Compound & Symmetry & System & Functional & Remark & m$_{e}$* [m_e] \\
\hline
C28H22O2S4 & P21/c & at 1 GPa & LDA & - & 2.25 \\
C6H8As2 & P21/c & at 4 GPa & HISS+SOC & - & 0.50 \\
LiCdSeH & R-3m & - & TASK & - & 0.29 \\
LiSc2NbO6 & R3 & - & TASK & doubtful & 2.63 \\